| Compound | Space group | System | Functional | Remark | Result |
|---|---|---|---|---|---|
| HfZr₂S₃Te₃ | P1 | - | DFT-LDA | - | electronic density of states near the Fermi level (within about 0.2 eV) 0.162 states/eV per atom |
| (101̄0) Au₅Ag surface | P6̄2m | 4.3 Å slab | HSE06 hybrid DFT | - | electronic density of states near the Fermi level (within about 0.2 eV) 0.208 states/eV per atom |
| CaCoSb₂ | P4/nmm | - | HISS | - | electronic density of states near the Fermi level (within about 0.2 eV) 0.276 states/eV per atom; near-EF spin polarization 20.38 %; largest on-site spin moment 1.871 Bohr magnetons |
| Hf₂TaC₂N | P3m1 | - | HSE06 hybrid DFT | - | electronic density of states near the Fermi level (within about 0.2 eV) 0.212 states/eV per atom |
| (0001) VMo₆ surface | R3̄m | 18.8 Å slab | r2SCAN meta-GGA | - | electronic density of states near the Fermi level (within about 0.2 eV) 0.566 states/eV per atom |
| Y₃PSb₂ | I4/mmm | - | MS-B86bl | - | electronic density of states near the Fermi level (within about 0.2 eV) 0.119 states/eV per atom |
| Zr3NbN3 | Cmcm | (001) surface, 9.2 Å film | HSE06 hybrid DFT | - | electronic density of states near the Fermi level (within about 0.2 eV) 0.419 states/eV per atom |
| (101) La₅Ag₄Al surface | P4/mmm | 11.0 Å slab | DFT-LDA | - | electronic density of states near the Fermi level (within about 0.2 eV) 1.087 states/eV per atom |
| (101̄0) La₃PdSn₃Ge₂ surface | P6̄2m | 13.2 Å slab | r2SCAN meta-GGA | doubtful: the cells may differ in a second way, such as a distortion that only some of them made, so their differences needn't come from the stated change | electronic density of states near the Fermi level (within about 0.2 eV) 0.443 states/eV per atom |
| PtPd2Cu | Cmcm | (001) surface, 3.8 Å film | r2SCAN meta-GGA | - | electronic density of states near the Fermi level (within about 0.2 eV) 1.333 states/eV per atom |
| (100) Ti₂CuH₂ surface | I4/mmm | 7.8 Å slab | DFT (PBEsol) | - | electronic density of states near the Fermi level (within about 0.2 eV) 0.691 states/eV per atom |
| ordered Mg₀.₅Zn₀.₅La | P4/mmm | - | HISS | - | electronic density of states near the Fermi level (within about 0.2 eV) 0.694 states/eV per atom; average vF 3.685 10⁵ m/s |
| (100) Sc₆BiSe₃ surface | P2₁/m | 10.0 Å slab | r2SCAN meta-GGA | - | electronic density of states near the Fermi level (within about 0.2 eV) 0.732 states/eV per atom |
| Hf2Zn3 | Cmcm | (001) surface, 8.4 Å film | DFT (PBEsol) | - | electronic density of states near the Fermi level (within about 0.2 eV) 1.050 states/eV per atom |
| (001) TaCuGe surface | Pnma | 7.4 Å slab | HSE06 hybrid DFT | - | electronic density of states near the Fermi level (within about 0.2 eV) 0.385 states/eV per atom |
| (001) Ca₄PtAu surface | C2/c | 8.2 Å slab | HSE06 hybrid DFT | - | electronic density of states near the Fermi level (within about 0.2 eV) 0.504 states/eV per atom |